Simulation summary

amorphous In-Ga-Zn-O (In:Ga:Zn = 3:1:2), Ga atom (bonded to 4 O; 3.16 Å from the defect) at interstitial H (charge +1; as a hydroxyl; nearest metals Zn at 2.4 Å, In at 2.5 Å, In at 2.7 Å, Ga at 3.0 Å and In at 3.0 Å)
functional: DFT-r2SCAN
remark: not checked against measurements; a learned potential made the glass; without the cell's charged background, about 0.2 eV higher per unit of positive charge; with the core hole its sign may differ
initial-state Ga 1s binding-energy shift (relative to its element's mean in the defect-free film): 0.01 eV
initial-state Ga 1s binding-energy shift (relative to the same atom without the defect): 0.07 eV

gaseous Ga(NEt2)2, name: bis(diethylamido)gallium
functional: r2SCAN-D4//ωB97X-D3(BJ)
remark: not checked against measurements
vertical ionization energy: 6.52 eV
adiabatic ionization energy: 5.67 eV
vertical electron affinity: 0.83 eV
adiabatic electron affinity: 1.49 eV
anion vertical detachment energy: 1.73 eV

amorphous SiO2 with 4.1 OH per nm², reaction O-H* + HfCp(OMe)3 → O-Hf(OMe)3* + CpH (HfCp(OMe)3 = (cyclopentadienyl)trimethoxohafnium), 1.45 nm² cell
functional: rev-vdW-DF2//r2SCAN+rVV10
remark: r2SCAN+rVV10 missed its lab check on barriers; one patch of a glass that a learned potential made; the reference surface relaxed to a lower form; the slab has a lower form
transition-state energy (relative to the separated reactants): -0.16 eV

Si, substitutional zinc paired with substitutional carbon (ZnSi–CSi), charge -1, spin 1/2, about Cs symmetry, nucleus: Si with 3 Si at 2.33 to 2.37 Å and 1 Zn at 2.51 Å, with the most spin, mean of 2 alike
functional: PBEsol on HSE06 geometries
net spin on the atom (in its Voronoi cell): 0.145 electrons

a 3-layer stack of MoS2 in AbA BcB AbA stacking, sites lettered from the bottom, anions in capitals, doped by two symmetric gates, carriers at 300 K, atoms held fixed
functional: r2SCAN+rVV10
remark: not checked against measurements
share of the carriers on layer 1 from the bottom with 0.3×10¹³ holes per cm²: 0.20
share of the carriers on layer 2 from the bottom with 0.3×10¹³ holes per cm²: 0.60
share of the carriers on layer 3 from the bottom with 0.3×10¹³ holes per cm²: 0.20
share of the carriers on layer 1 from the bottom with 0.3×10¹³ electrons per cm²: 0.44
share of the carriers on layer 2 from the bottom with 0.3×10¹³ electrons per cm²: 0.12
share of the carriers on layer 3 from the bottom with 0.3×10¹³ electrons per cm²: 0.44

C2H5(ads) → C2H4(ads) + H(ads) on the Rh(211) surface
functional: rev-vdW-DF2
remark: this method missed its lab check
activation barrier from the adsorbed reactant: 0.16 eV

amorphous In-Ga-Zn oxide (In:Ga:Zn = 2:1:1), O atom (bonded to 2 Ga and 1 Zn; to 1 In, 2 Ga and 1 Zn without the defect; 2.75 Å from the defect) at an O vacancy holding one H (charge +1; as H on metal; the missing O was bonded to 2 Ga and 1 Zn; nearest metals Ga at 1.9 Å, Zn at 1.9 Å, Ga at 2.4 Å, Ga at 2.4 Å and Ga at 3.4 Å)
functional: LAK on r2SCAN geometries
remark: such values missed their lab check; a learned potential made the glass
quadrupole coupling C_Q of ¹⁷O: -3.26 MHz

H3O⁺-assisted hydrolysis of Si(CH3)(OH)2–OSi(OH)3 (a cluster mimicking low-k organosilica) at the Si–O bond in water, 3 additional explicit H₂O, etchant at 1 mol L⁻¹, associative reaction path
functional: ωB97M-V/C-PCM//B3LYP-D4
remark: this method missed its lab check; the change with temperature is unreliable; probably too high, as the hydronium must stay beside the bond
log10 of the Eyring rate per bond in s⁻¹ (80 °C, 1 mol/L of etchant): -3.5
log10 of the Eyring rate per bond in s⁻¹ (160 °C, 1 mol/L of etchant): -2.4